DFT results

1. defect complex of an oxygen vacancy and an added sulfur atom near the a-Al2O3/a-In3GaZn2O8 heterointerface, depth in a-Al2O3 = 0.4 Å, relative to interface 1: HISS (remark: one site in one model; shallow levels aren't counted; the passivant doesn't stay bonded at the defect; a more oxidized form may be more stable; its depth differs with its charge) equilibrium charge state for E_F = E_VBM of a-In3GaZn2O8 6 e